DFT results

## diamond-cubic Ge in Fd-3m, V_Ge-P_Ge pair, at the measured lattice, charge -3, atom: Ge with 5 Ge at 2.50 to 3.22 Å, 2.0 Å from the defect
DFT (r2SCAN) results
net Bader charge on Ge in the ground state: 0.09 e
Ge Bader charge variation ΔQ with respect to the perfect lattice: 0.09 e